Q: What does hybrid DFT (HSE06) give for ScAsTe (Pnma)?
A: The volume is 22.2 Å³ per atom.

Task: estimate the hybrid DFT (HSE06) result for a neutral O vacancy in Cu2O (Pn-3m) (O-rich).
Answer: defect formation energy 2.66 eV

Q: What does r2SCAN+rVV10 give for Mg3Ag2Hg (P4/mmm) (remark: 70% if the elements aren't told apart)?
A: The share of the equilibrium shape on its main form of face is 43 %.

Q: What does DFT (r2SCAN) give for VIr3 (Pm-3m)?
A: The shear modulus is 234 GPa and the Young's modulus is 574 GPa.

Q: What does hybrid DFT (HSE06) give for Ge3SiO8 (P3_221)?
A: The theoretical least direct gap is 5.88 eV.

Q: What does DFT (r2SCAN) give for ReTeSe (F-43m)?
A: The net moment is 0.00 μB per atom.

Task: estimate the r2SCAN+rVV10 result for Hf3SnC (Cmcm).
Answer: density 12.29 g/cm³, energy above competing phases -27 meV/atom, cohesive energy 7.00 eV/atom and states at Fermi level 0.42 per eV per atom

Task: estimate the DFT (r2SCAN) result for Ti2Ta2In (I4/mmm).
Answer: elongation of the equilibrium shape 1, flatness of the equilibrium shape 1.24, share of the equilibrium shape on its main form of face 27 %, mean surface energy of the equilibrium shape 1.99 J/m², formation energy of a 5 nm particle 0.138 eV per atom and sphericity of the equilibrium shape 0.94

Q: What does DFT (r2SCAN) give for YSc2N3 (C2/m)?
A: The theoretical band gap is 0.41 eV.

Task: estimate the DFT (r2SCAN) result for CdInPS (R3m).
Answer: bulk modulus 64 GPa

Q: What does DFT (r2SCAN) give for albite (NaAlSi3O8)?
A: The energy of formation is -3.01 eV per atom.
In the lab, NaAlSi3O8 (P-1) shows a formation enthalpy of -3935.1 kJ/mol (low albite, 298 K, from the elements, adjusted for consistency with phase equilibria).

Q: What does DFT (r2SCAN) give for a neutral N vacancy in MgHf3N4 (Pm-3m) (N-rich)?
A: The defect formation energy is 3.97 eV.

Task: estimate the DFT (r2SCAN) result for the (210) WFeB surface (Pnma) (remark: on (210), next to B, Fe and W).
Answer: energy of H2's fragments side by side in r2SCAN -1.12 eV

Task: estimate the DFT (r2SCAN) result for the (111) BiMoO4 surface (Cmcm).
Answer: surface energy 0.82 J/m²

Q: What does r2SCAN+U give for BaAu2O4 (I41/a)?
A: The bulk modulus is 104 GPa.

Task: estimate the hybrid DFT (HSE06) result for α-gallium arsenate (P3_121).
Answer: theoretical least direct gap 5.54 eV, theoretical band gap with spin-orbit coupling 5.44 eV, density 4.03 g/cm³ and energy above competing phases -87 meV/atom
In the lab, it shows a density of 4.2 g/cm³ (hexagonal, calculated from X-ray cell).

Q: What does r2SCAN+rVV10 give for the (100) In2TeSe4 surface (I4/m)?
A: The surface energy is 0.36 J/m².

Task: estimate the DFT (r2SCAN) result for Ca3Y4S8 (C2/m).
Answer: energy of formation -2.39 eV per atom

Task: estimate the hybrid DFT (HSE06) result for CaMg28ZnCr2O32 (Fmmm) (remark: the magnetic order is undecided).
Answer: largest atomic moment 3.07 μB, magnetisation 0.00 T and lead of parallel spins over the best other order -12 meV per magnetic atom

Task: estimate the DFT (r2SCAN) result for a neutral oxygen vacancy in Li4Cu3Ni3Te2O16 (C2).
Answer: change of the net moment by a vacancy 2 μB

Task: estimate the DFT (r2SCAN) result for the (130) PrAsO surface (Imm2).
Answer: surface energy 0.78 J/m²

Q: What does r2SCAN+rVV10 give for Sm16Zn7AlSb32 (I-42m)?
A: The volume is 26.8 Å³ per atom.

Task: estimate the DFT (r2SCAN) result for the (101) surface of ramsdellite TiO2 (Pnma).
Answer: surface energy 0.67 J/m²
As measured, TiO2 (rutile, P42/mnm) has a mean surface energy of 2.2 J/m² (surface enthalpy).

Task: estimate the DFT (r2SCAN) result for TiVSiC (P-3m1).
Answer: density 4.80 g/cm³, energy above competing phases 67 meV/atom, cohesive energy 6.13 eV/atom and states at Fermi level 0.38 per eV per atom

Q: What does DFT (PBEsol) give for BaLaPd2Sb2 (P-3m1)?
A: The net moment is 0.00 μB per atom.

Task: estimate the r2SCAN+rVV10 result for rock-salt scandium monoselenide.
Answer: bulk modulus 92 GPa

Task: estimate the an optimally tuned hybrid (PBE-based) result for tetragonal silver gallium sulfide.
Answer: tuned share of exact exchange at short range 27.4 % and spread of the Wannier function that it's tuned on 2.12 Å²

Task: estimate the DFT (r2SCAN) result for the (010) RbCdGeAs2 surface (P-1).
Answer: surface energy 0.31 J/m²

Q: What does DD-r2SCANH with spin-orbit coupling give for MgCdSe2 (P-4m2)?
A: The excess of the least direct gap over the band gap by DD-r2SCANH is 0.00 eV.

Q: What does HSE06, as a correction to r2SCAN+rVV10 give for the (010) surface of Ba5In4Te4S7 (Imm2)?
A: The ionisation energy by HSE06 at the most stable face is 5.72 eV and the electron affinity by HSE06 is 3.67 eV.

Task: estimate the DFT (r2SCAN) result for Cr47MnC48 (P-62m).
Answer: energy of formation 0.09 eV per atom

Q: What does r2SCAN+D4 give for Sb3AsTe6 (Cm)?
A: The density is 6.25 g/cm³ and the energy above competing phases is 8 meV/atom.